First-principles data

We ran TASK on a (V_N + 2H) defect near the interface of SiO2 on the polar surfaces of GaN (d = 1.3 Å into GaN, interface 1: Ga-polar GaN(0001)/SiO2) (remark: one site in one model; shallow levels aren't counted; the passivant doesn't stay bonded at the defect; the defect moves or rebonds away from this site; includes a wider rearrangement of the stack; its depth differs with its charge) and found that its stable charge with the Fermi level at the VBM of GaN is 5 e and its stable charge with the Fermi level at the CBM of GaN is -1 e.

We ran TASK on C on Ga's site with added H near the interface of Al2O3 on GaN(0001) (d = 3.3 Å into GaN, interface 1: Ga-polar GaN(0001)/Al2O3) (remark: one site in one model; shallow levels aren't counted; the passivant doesn't stay bonded at the defect; includes a wider rearrangement of the stack) and found that its stable charge with the Fermi level at the VBM of GaN is 4 e and its stable charge with the Fermi level at the CBM of GaN is 0.00 e.